Simulation summary

Mn11FePt4Pd2Ni2 (space group I4mm)
functional: PBEsol
remark: doubtful
volumetric mass density: 11.18 g cm⁻³
mean NN distance: 2.552 angstrom
lattice parameter a: 3.982 angstrom
lattice constant c: 33.18 angstrom
average bond length from Fe to its 12 closest atoms: 2.583 angstrom
average bond length from Mn to its 12 closest atoms: 2.660 angstrom

tetragonal Cs1 Cu1 O1 (space group I4/mmm, No. 139)
functional: HSE06
volumetric mass density: 4.701 g cm⁻³
mean NN distance: 2.232 angstrom
lattice parameter a: 9.836 angstrom
lattice constant c: 6.206 angstrom
average bond length from Cu to its 2 closest atoms: 1.827 angstrom

monoclinic C4 Cr1 O4 V7 (space group Cm, No. 8)
functional: PBEsol
volumetric mass density: 6.037 g cm⁻³
mean NN distance: 2.007 angstrom
lattice parameter a: 20.13 angstrom
lattice parameter b: 2.907 angstrom
lattice constant c: 5.046 angstrom
β (conventional cell): 104.1 deg

tetragonal O8 Si3 Sn1 (space group P-4m2, No. 115)
functional: r²SCAN
volumetric mass density: 2.365 g cm⁻³
mean NN distance: 1.629 angstrom
lattice parameter a: 5.414 angstrom
lattice constant c: 7.928 angstrom
average bond length from Si to its 4 closest atoms: 1.610 angstrom
average bond length from Sn to its 4 closest atoms: 1.892 angstrom

orthorhombic Fe3 Ni2 Pd3 (space group Cmmm, No. 65)
functional: PBEsol
volumetric mass density: 10.05 g cm⁻³
mean NN distance: 2.567 angstrom
lattice parameter a: 7.274 angstrom
lattice parameter b: 7.467 angstrom
lattice constant c: 3.675 angstrom
average bond length from Pd to its 12 closest atoms: 2.610 angstrom

orthorhombic Au4 Bi4 O4 S1 Se3 (space group Imm2, No. 44)
functional: r²SCAN
volumetric mass density: 10.49 g cm⁻³
mean NN distance: 2.410 angstrom
lattice parameter a: 5.663 angstrom
lattice parameter b: 5.699 angstrom
lattice constant c: 19.20 angstrom
average bond length from S to its 2 closest atoms: 2.399 angstrom

tetragonal Fe1 Mn2 Pd1 Ti4 (space group I-4m2, No. 119)
functional: PBEsol
volumetric mass density: 7.282 g cm⁻³
mean NN distance: 2.556 angstrom
lattice parameter a: 5.933 angstrom
lattice constant c: 12.02 angstrom
average bond length from Mn to its 8 closest atoms: 2.556 angstrom
average bond length from Fe to its 8 closest atoms: 2.585 angstrom

tetragonal Cd2 Po1 Se1 (space group I-42d, No. 122)
functional: r²SCAN
volumetric mass density: 6.392 g cm⁻³
mean NN distance: 2.732 angstrom
lattice parameter a: 6.445 angstrom
lattice constant c: 12.83 angstrom
average bond length from Se to its 4 closest atoms: 2.673 angstrom

orthorhombic Sc4 Se1 Te1 (space group Cmcm, No. 63)
functional: r²SCAN
volumetric mass density: 5.062 g cm⁻³
mean NN distance: 2.852 angstrom
lattice parameter a: 5.657 angstrom
lattice parameter b: 15.79 angstrom
lattice constant c: 5.677 angstrom
average bond length from Te to its 9 closest atoms: 2.934 angstrom

TaSiGe (space group Fmm2)
functional: r²SCAN
volumetric mass density: 10.19 g cm⁻³
mean NN distance: 2.717 angstrom
average bond length from Ge to its 10 closest atoms: 2.740 angstrom
average bond length from Si to its 10 closest atoms: 2.734 angstrom

monoclinic Bi8 S3 Te9 (space group Pm, No. 6)
functional: HSE06+D3
volumetric mass density: 7.274 g cm⁻³
mean NN distance: 2.832 angstrom
lattice parameter a: 11.89 angstrom
lattice parameter b: 4.241 angstrom
lattice constant c: 13.20 angstrom
β (conventional cell): 90.59 deg

HfAgAu7 (space group Fmm2)
functional: r²SCAN
volumetric mass density: 17.16 g cm⁻³
mean NN distance: 2.873 angstrom
lattice parameter a: 4.119 angstrom
lattice parameter b: 12.41 angstrom
lattice constant c: 12.61 angstrom
average bond length from Au to its 12 closest atoms: 2.945 angstrom